Simulation summary

- HfO2 (Pca2_1), C atom occupying an O lattice site paired with a Ti atom occupying a Hf lattice site, charge -1, spin 1/2, on the O site with 3 Hf at a mean 2.10 Å, about C1 symmetry, nucleus: O with 3 Hf at 2.08 to 2.18 Å and 1 Ti at 2.38 Å, 2.79 Å from the atom with the most spin: HSE06 (remark: this charge is never the stable one; the electron may be partly the host's own) ¹⁷O Fermi contact term -19.6 MHz, anisotropic part b of the ¹⁷O hyperfine interaction (A∥ = a_iso + 2b) -4.40 MHz, quadrupolar coupling constant χ of oxygen-17 -1.43 MHz, asymmetry parameter of the electric-field-gradient (EFG) tensor 0.30, ∫(ρ↑ − ρ↓) dV over the atom's Voronoi cell 0.032 electrons, s-projected spin magnetization within the atom's PAW sphere 0.002 electrons